{"formula": "La2Mg16Ag", "sg": "R3m", "case": "neutral silver monovacancy, in the silver-rich limit", "xc": "r2SCAN", "formation energy of the unrelaxed defect [eV]": 1.45, "total magnetic moment change ΔM [Bohr magnetons]": 0.0}
{"formula": "Ti6NbZn5(0 2 1)", "sg": "Cmmm", "case": "Zn termination above Ti and Zn", "xc": "r2SCAN", "electron work function [eV]": 3.93}
{"formula": "La3Pd4Zn4", "sg": "Immm", "case": "(100) surface, ending in La3Pd4Zn4 over La3Pd4Zn4", "xc": "r2SCAN", "Δz of surface Pd (positive away from the slab center) [Å]": -0.11, "Δz of surface Zn (positive away from the slab center) [Å]": -0.02}
{"formula": "Ba4NbTaO9", "sg": "P63/m", "case": "random alloy", "xc": "r2SCAN", "mixing enthalpy ΔH_mix [meV/atom]": -0.3, "regular solution parameter Ω [eV per shared site]": -0.009, "density ρ [g cm⁻³]": 6.04, "relative volume deviation from Vegard's law [%]": 0.0}
{"formula": "Y8CuAl3(10-10)", "sg": "P6_3mc", "case": "half a plane of Y termination above Y", "xc": "r2SCAN", "tensile surface stress τ averaged over in-plane directions [N/m]": 0.9}
{"formula": "MgO", "sg": "Fm-3m", "case": "interstitial Pt", "xc": "r2SCAN with HSE06 band edges", "remark": "further charges may be stable", "ε(4+/2+) − Ev [eV]": 0.65, "Ec − ε(4+/2+) [eV]": 5.89, "ε(2+/+) − Ev [eV]": 2.45, "Ec − ε(2+/+) [eV]": 4.09, "ε(+/0) − Ev [eV]": 2.79, "Ec − ε(+/0) [eV]": 3.76}
{"formula": "Zr3V3C", "sg": "Fd-3m", "case": "neutral vanadium monovacancy, 32e site (0.2, 0.2, 0.2), under V-rich conditions", "xc": "r2SCAN", "total magnetic moment change ΔM [Bohr magnetons]": 2}
{"formula": "Na2SrMg(PO4)2(1 0 2)", "sg": "C2/c", "case": "Na (out of Na2SrMgO2) termination above O, O, O, P, NaSrMgO2 (out of Na2SrMgO2) and P", "xc": "r2SCAN", "height of occupied surface states above the valence-band maximum (VBM) [eV]": 0.19, "tensile surface stress τ averaged over in-plane directions [N/m]": 0.8}
{"formula": "Pt3In7", "sg": "Im-3m", "case": "neutral indium monovacancy, 16f (0.16, 0.16, 0.16), under indium-rich growth conditions", "xc": "r2SCAN", "E_f [eV]": 1.67}
{"formula": "SrCa4O5", "sg": "C2/m", "case": "lithium incorporated on the strontium sublattice", "xc": "r2SCAN with HSE06 band edges", "remark": "further charges may be stable", "number of unpaired spins in charge state 0": 1, "number of unpaired spins in charge state -1": 0.00}
{"formula": "La6BO6N3", "sg": "Cmcm", "case": "(011) surface, ending in ON (out of LaO2N) over LaO (out of LaO2N) and La, from the bulk band edges", "xc": "r2SCAN", "valence band maximum below the vacuum level [eV]": 3.57}
{"formula": "MnCr2O4", "sg": "Fd-3m", "case": "(100) surface, ending in half a plane of Mn over 2 O, from the bulk band edges", "xc": "r2SCAN+U", "valence band maximum below the vacuum level [eV]": 4.93}
{"formula": "BiSnBS4", "sg": "P21", "case": "self-trapped hole", "xc": "r2SCAN+rVV10", "remark": "no self-trapped carrier was found", "stabilisation energy of the self-trapped state [eV]": 0.00}
{"formula": "SrZnBi2", "sg": "I4/mmm", "case": "(001) surface, ending in half a plane of Sr over 2 Bi", "xc": "r2SCAN+rVV10", "electron work function [eV]": 1.76}
{"formula": "Er2HfS5", "sg": "Pnma", "case": "interstitial Hf, in the growth that favours it most", "xc": "r2SCAN with HSE06 band edges", "remark": "further charges may be stable", "defect formation energy ΔHD,q (q = +4, EF = EV) [eV]": -0.94, "defect formation energy ΔHD,q (q = +3, EF = EV) [eV]": 0.01, "defect formation energy ΔHD,q (q = +2, EF = EV) [eV]": 1.18, "defect formation energy ΔHD,q (q = +1, EF = EV) [eV]": 2.78}
{"formula": "CuSCN", "sg": "P63mc", "case": "N on S's site", "xc": "r2SCAN with HSE06 band edges", "number of unpaired spins in charge state 0": 1, "number of unpaired spins in charge state -1": 0.00}